First-principles data

PtNiCu2Al6 [P3m1] was studied in EAM (force field), where its min. optical phonon freq. at Γ (imag. as negative) equals 39.82 cm⁻¹.

Within DFT-PBEsol, C4Si [R3m] (-2.4% strain applied along the [0001] axis) is found to have an electron effective mass m* of 0.42 mₑ.

Ag2CdSnSTe3 [Cc] was studied in HISS+SOC, where its calculated bandgap energy equals 0.82 eV.

Ti2Nb4Mo8AlAg [C2/m] was studied in hybrid DFT (HSE06), where its volume equals 16.0 Å^3/atom.

U3O8 [Cmmm] (started as Cmmm) was studied in PBEsol+U+SOC (remark: doubtful: the cells may be in different spin or electronic states, so their differences needn't come from the stated change), where its maximum local spin moment equals 0.672 μB and its magnitude of the largest atomic orbital magnetic moment equals 1.080 μB.

Within r²SCAN+rVV10, 2H-SrNiO3 (ε = +3% along [1-100], all other strain components zero) (remark: doubtful) is found to have an electron effective mass m* of 1.44 mₑ.

In2Ge2S7 [Fd-3m] (at 4 gigapascals) was studied in SOGGA, where its calculated bandgap energy equals 0.00 eV.

Within M06-2X, Hf4ZrTiN4O6 [Cm] is found to have a calculated bandgap energy of 6.38 eV.

ZnAlSbSe [R3m] was studied in DD-PBE0, where its calculated bandgap energy equals 0.84 eV.

VRh8 [I4/mmm] was studied in HISS, where its calculated bandgap energy equals 0.00 eV.

Within r²SCAN+D3(BJ)-ATM, Mg2Hf2SbAs [Cmcm] (-1% biaxial strain in the (001) plane) is found to have an electronic density of states near the Fermi level (within about 0.4 eV) of 0.402 states/eV per atom, a strain energy E_s of 2.878 meV per atom and a mean in-plane stress (negative in compression) of -2.223 GPa.

Ga2Y3N5 [C2/m] was studied in DFT (r2SCAN), where its volume equals 13.2 Å^3/atom.

InS [P63/mmc] (at 4 gigapascals) was studied in HSE06+D3, where its calculated bandgap energy equals 1.90 eV. Measurements on InS (orthorhombic, Pnnm) at ambient pressure find a band gap of 2.07 eV (4.2 K).

Within MS-B86bl, TiV2NbO8 [P2/m] (at 7.5 gigapascals) is found to have an electronic density of states near the Fermi level (within about 0.4 eV) of 0.327 states/eV per atom, a spin polarization around the Fermi energy of 93.63 % and a maximum local spin moment of 1.390 μB.

delafossite InAgO2 (shear strain of +2.25% between the [1-100] and [11-20] directions) was studied in DFT-PBEsol (remark: doubtful: the gap is so narrow that the bands may be inverted), where its electron effective mass m* equals 0.30 mₑ.

Within DFT-PBEsol, Fe2Ru5Si [Pbam] (remark: not the ground state) is found to have a polycrystalline longitudinal elastic wave velocity v_l of 6.490 km/s, a polycrystalline transverse sound velocity of 3.536 km/s and a θ_D from elastic constants of 505.1 K.

Within DFT-PBEsol, Ta3CoAu2Zn6 [Cmmm] (remark: not the ground state) is found to have an electronic density of states near the Fermi level (within about 0.4 eV) of 0.560 states/eV per atom, a spin polarization around the Fermi energy of -24.06 %, a shear modulus (VRH average) of 58.71 GPa, a Hill-averaged Young's modulus of 156.8 GPa, a maximum local spin moment of 1.116 μB and a Voigt-Reuss-Hill Poisson ratio ν_VRH of 0.336.

Within DFT-PBEsol, Fe5Al3 [Cmmm] is found to have a magnetization M of 0.42 μB per atom.

Be2Pb2SSe3 [P3m1] was studied in DFT (r2SCAN), where its hole effective mass (harmonic mean over directions) equals 0.556 mₑ.

In2Al2NAs3 [Pmm2] (-2% strain applied along the [001] axis) was studied in hybrid DFT (HSE06) (remark: doubtful), where its calculated bandgap energy equals 0.22 eV.

Within DFT (r2SCAN), CdHg3Zn3Te7 [R3m] is found to have a hole effective mass (harmonic mean over directions) of 0.106 mₑ.

Li2GeI4 [I4/mmm] was studied in r²SCAN+rVV10, where its hole effective mass (harmonic mean over directions) equals 0.146 mₑ.

Within DFT (r2SCAN), MgTe [P63/mmc] (at 4 gigapascals) is found to have a length of lattice vector a of 4.744 angstrom, a cell length c of 5.986 angstrom, a density of 4.325 g/cm3, a nearest-neighbor distance averaged over all atoms of 2.739 angstrom and an avg. NN distance at the Mg site (3 neighbors) of 2.739 angstrom. Experimentally, MgTe (wurtzite, P63mc) at ambient pressure has a density of 3.85 g/cm³.

Within DFT (r2SCAN), Sn7Ge7Si2 [P3m1] is found to have a formation enthalpy of 0.07 eV per atom.